First-principles data

r²SCAN run on diamond cubic Si in Fd-3m finished: mass density = 2.31 g/cm³, formation energy ΔE_cp relative to the most competing phases = 0 meV per atom, energy of cohesion = 4.67 eV per atom; vs observed: density = 2.33 g/cm³ (bulk), cohesive energy = 439 kJ/mol (enthalpy of atomization)
rev-vdW-DF2 run on cesium tetrachloroaurate(III) (CsAuCl₄) in C2/c finished: mass density = 4.17 g/cm³, formation energy ΔE_cp relative to the most competing phases = -47 meV per atom; vs observed: density = 4.118 g/cm³ (monoclinic)
r2SCAN+rVV10 run on Ge8Te7S in R3m finished: mass density = 5.89 g/cm³, formation energy ΔE_cp relative to the most competing phases = 48 meV per atom, energy of cohesion = 3.37 eV per atom
r²SCAN run on BaCaGe in Pnma finished: mass density = 4.15 g/cm³, formation energy ΔE_cp relative to the most competing phases = -37 meV per atom, energy of cohesion = 3.38 eV per atom
r2SCAN+rVV10 run on Ba₃Rh₂In₂ in Pbcm finished: mass density = 6.78 g/cm³, formation energy ΔE_cp relative to the most competing phases = 17 meV per atom, energy of cohesion = 3.82 eV per atom, DOS(E_F) = 0.60 per eV per atom
r2SCAN+rVV10 run on Sr₄As₂O in I4/mmm finished: mass density = 4.52 g/cm³, formation energy ΔE_cp relative to the most competing phases = -43 meV per atom, energy of cohesion = 4.27 eV per atom
r²SCAN run on ScInTe3 in C2/m finished: mass density = 5.34 g/cm³, formation energy ΔE_cp relative to the most competing phases = 62 meV per atom, energy of cohesion = 3.53 eV per atom
r²SCAN run on lanthanum borate (LaBO₃) in Pnma finished: mass density = 5.30 g/cm³, formation energy ΔE_cp relative to the most competing phases = -69 meV per atom, energy of cohesion = 7.07 eV per atom; vs observed: LaBO3 (high-temperature monoclinic, P21/m): density = 5.12 g/cm³ (X-ray density)
r2SCAN+U run on AcFeO3 in Pm-3m finished: mass density = 8.71 g/cm³, formation energy ΔE_cp relative to the most competing phases = 11 meV per atom
r2SCAN+U run on AgTiF₆ in P-1 finished: mass density = 4.03 g/cm³, formation energy ΔE_cp relative to the most competing phases = -7 meV per atom
r²SCAN run on Sr₂LaFe₂O₇ in Cmme finished: mass density = 5.89 g/cm³, formation energy ΔE_cp relative to the most competing phases = 5 meV per atom, energy of cohesion = 5.69 eV per atom, DOS(E_F) = 0.14 per eV per atom
r2SCAN+rVV10 run on CuBe₂GaSe₄ in I-42m finished: mass density = 5.05 g/cm³, formation energy ΔE_cp relative to the most competing phases = 25 meV per atom, energy of cohesion = 3.94 eV per atom